At the rev-vdW-DF2 level, CH₃ on iPr-amd-precovered Al/Ni-terminated NiAl(110) (1.2 iPr-amd/nm²) (1.64 nm² cell, iPr-amd: N,N'-diisopropylacetamidinate) (remark: this method missed its lab check on clean surfaces) shows an adsorption energy ΔE_ads (exothermic negative) of -1.59 eV.
According to r2SCAN+rVV10//rev-vdW-DF2, SiHCl₃ adsorbed on the Si-terminated Mo₃Si(110) surface precovered with 8.9 Si atoms/nm² (lateral cell area: 1.35 nm²) (remark: the same calculation in rev-vdW-DF2 missed its lab check on clean surfaces) has an adsorption energy ΔE_ads (exothermic negative) of -0.48 eV.
According to RPBE-D3//r2SCAN+rVV10, Hf(OtBu)4 adsorbed on Si0.5Ge0.5(100)-(2×1), with one H on each dimer atom (adsorbed as the whole molecule, 0.41 per square nanometre) (remark: not checked against measurements; one random arrangement of the alloy) has an adsorbate binding energy Eb (more negative = stronger binding) of -0.69 eV.
At the rev-vdW-DF2 level, HI adsorbed on a (0001) ruthenium surface already carrying 1.9 ethylcyclopentadienyl ligands per square nanometer (lateral cell area: 1.59 nm²) (remark: this method missed its lab check on clean surfaces) shows an adsorption energy ΔE_ads (exothermic negative) of -0.69 eV.
At the optB88-vdW//rev-vdW-DF2 level, AlH(CH3)2 adsorbed on Al-terminated θ-CuAl2(001) precovered with 9.6 Cl per nm² (1.46 nm² cell) (remark: the same calculation in rev-vdW-DF2 missed its lab check on clean surfaces; the surface itself rearranges; the layer rearranges into a higher form than its reference, and a lower one may exist; the layer has a lower arrangement that the search missed; may include a further rebuilding of the surface) shows an adsorption energy ΔE_ads (exothermic negative) of -1.50 eV.
At the rev-vdW-DF2 level, Si₂H₆ adsorbate on RuSi(110) in the CsCl structure, terminated by both Ru and Si, carrying 12.3 preadsorbed F per nm² (lateral cell area: 0.97 nm²) (remark: this method missed its lab check on clean surfaces; the surface itself rearranges; the layer rearranges into a lower form than its reference; an adsorbed state may be short-lived; it may split as it lands; the layer has a lower arrangement that the search missed; may include a further rebuilding of the surface) shows an adsorption energy ΔE_ads (exothermic negative) of -0.46 eV.
At the RPBE//rev-vdW-DF2 level, W(CH₃)₆ adsorbed on (112)-oriented, Si-terminated tetragonal WSi₂ after prior adsorption of 18.5 W atoms/nm² (lateral cell area: 1.24 nm²) (remark: the same calculation in rev-vdW-DF2 missed its lab check on clean surfaces; an adsorbed state may be short-lived; it may split as it lands; the layer is metastable) shows an adsorption energy ΔE_ads (exothermic negative) of -2.15 eV.
At the optB88-vdW//rev-vdW-DF2 level, atomic Cl adsorbed on Co/Si-terminated CoSi(100) precovered with 5.1 I per nm² (1.17 nm² cell) (remark: the same calculation in rev-vdW-DF2 missed its lab check on clean surfaces; the layer rearranges into a higher form than its reference, and a lower one may exist; the search may have missed a lower arrangement of the layer) shows an adsorption energy ΔE_ads (exothermic negative) of -2.44 eV and a change in E_ads with respect to the pristine surface (positive = less strongly bound) of 0.97 eV.
At the rev-vdW-DF2 level, the AlI₃ adsorbate on the CoAl(110) slab with mixed Al–Co termination and a pre-existing adlayer of 3.3 CH₂CHCH₂ units per nm² (lateral cell area: 0.91 nm²) (remark: this method missed its lab check on clean surfaces) shows an adsorption energy ΔE_ads (exothermic negative) of -2.03 eV.
At the RPBE-D3//r2SCAN+rVV10 level, RuO4 adsorbed on Si(100)-(2×1), with one F on each dimer atom (coverage 0.85 per nm², intact) (remark: not checked against measurements; at best metastable, as a reacted form is lower in r2SCAN+rVV10) shows an adsorbate binding energy Eb (more negative = stronger binding) of -0.40 eV.
At the RPBE-D3//r2SCAN+rVV10 level, acetic acid (CH3COOH) on pristine GaSb(110) (adsorbed as the whole molecule, 0.63 per square nanometre) (remark: the same calculation in r2SCAN+rVV10 missed its lab check) shows an adsorbate binding energy Eb (more negative = stronger binding) of -0.61 eV.
According to HSE06-D3//r2SCAN+rVV10, RuCp2 adsorbed on Ge(111), with one H on each top Ge atom (coverage 0.80 per nm², intact) (remark: not checked against measurements) has an adsorbate binding energy Eb (more negative = stronger binding) of -0.56 eV.